## HgSn3SeTe3 in Amm2
HSEsol results
computed electronic band gap: 0.00 eV

## NbSiC2, film, in (11-20) orientation,, about 8 Å thick, with titanium in place of the outermost niobium
r2SCAN meta-GGA results
computed electronic band gap: 0.00 eV

## BiTaO4 in I41/amd, (110) surface, 10.5 Å film
HSE06@PBE results
computed electronic band gap: 4.47 eV
experiment: bulk BiTaO4 (phase not stated): band gap 2.7 eV

## MgO
PW91 results
computed electronic band gap: 4.57 eV
experiment: band gap 7.8 eV (direct)

## BiSbSe3 in R3m, 2D slab, number of layers: 2
PBEsol+D3 results
computed electronic band gap: 0.36 eV

## ordered Sn0.5Ge0.5O2(010) slab in Cmmm, 13.1 Å slab
PBE0@PBE results
computed electronic band gap: 3.24 eV

## CsNaCl2 in R-3m
PBEsol+D3(BJ) results
computed electronic band gap: 4.46 eV

## chalcopyrite ZnGeAs2(110) slab, 5.9 Å slab
DFT (PBE) results
computed electronic band gap: 0.00 eV
experiment: bulk ZnGeAs2 (I-42d): band gap 1.15 eV